DFT results

* SrCsBr₂Cl (space group Pm, monoclinic): PET-MAD-S 1.6 (machine-learned potential) (remark: doubtful: the cell and its end members may not have kept one structure) excess enthalpy over a mechanical mixture of Cm CsSrCl₃ and Cm CsSrBr₃ 0.061 meV atom⁻¹
* SrCsBrCl₂ (space group P4mm, tetragonal): rev-vdW-DF2 (remark: doubtful: the cell and its end members may not have kept one structure) excess enthalpy over a mechanical mixture of Cm CsSrCl₃ and Cm CsSrBr₃ 0.663 meV atom⁻¹